Simulation summary

According to r²SCAN, a Zn atom (bonded to 4 O; 2.35 Å from the defect) at interstitial H (charge +1; as a hydroxyl; nearest metals Zn at 2.3 Å, Zn at 2.6 Å, Zn at 2.6 Å, Zn at 2.7 Å and Ga at 2.8 Å) in amorphous InGaZnO4 (a-InGaZnO4) (remark: such values missed their lab check; a learned potential made the glass) has a quadrupole coupling C_Q of ⁶⁷Zn of -17.5 MHz and a field-gradient asymmetry η of 0.65.